Simulation summary

Within DFT (r2SCAN), an excess Pt atom in non-crystalline Al₂O₃ (charge 0 e, most stable site in each amorphous cell, cell-averaged) (remark: this method missed its lab check; a learned potential made the glass) is found to have a shortest interatomic distance from Pt of 2.06 angstrom.